Simulation summary

## initially bare MgO(100), after adsorbing 8.5 HCl per nm², 1.41 nm² cell
r2SCAN+rVV10 results
remark: a rebuilt layer, which a real surface needn't reach
shift of the vacuum level from the unmodified surface, relative to the potential deep in the slab: 1.86 eV

## α-cristobalite SiO2(101) surface with 4.9 single silanol groups per nm², band of the Si-O stretch of O bonded to Hf and Si (mixed with the Hf-O stretch of O bonded to Hf and Si; one mode per cell) at the reacting site after the step Hf-O-H* + HfCl4 → Hf-O-HfCl3* + HCl (earlier: HfCl4 binds at O-H and loses Cl as HCl, then H2O replaces the grafted group's Cl with OH, releasing HCl (three times)), 1.6 nm² cell
rev-vdW-DF2 results
remark: not checked against measurements; the product may have lower forms
IR intensity per cell with the field normal to the surface: 310 km/mol

## cubic indium oxide, cobalt atom occupying an indium lattice site (Co_In), S6-symmetric In site, charge +1, 1 unpaired electron, no free-carrier scattering
r2SCAN + T-matrix and Boltzmann transport results
remark: this method missed its lab check on dopants that give free carriers; the defect's scattering is probably a little low; leaves out scattering by the defect's spin or reorientation; the change in the bonds probably reaches beyond the atoms calculated
phonon thermal conductivity at room temperature and a defect density of 1 × 10¹⁷ cm⁻³: 13.4 W m-1 K-1
300 K lattice thermal conductivity at a defect density of 1E18 cm-3: 13.4 W m-1 K-1
phonon thermal conductivity at room temperature and a defect density of 1 × 10¹⁹ cm⁻³: 13.3 W m-1 K-1
phonon thermal conductivity at room temperature and a defect density of 1 × 10²⁰ cm⁻³: 12.6 W m-1 K-1
lattice thermal conductivity (LTC) with 1 × 10^21 defects/cm^3 at room temperature: 9.42 W m-1 K-1

## NH3 on Ru(0001) precovered with C5HF6O2 (hfac) at 1.3 per nm², 1.59 nm² cell, hfac: hexafluoroacetylacetonate
r2SCAN+rVV10//rev-vdW-DF2 results
remark: the same calculation in rev-vdW-DF2 missed its lab check on clean surfaces
E_ads (negative if bound): -1.76 eV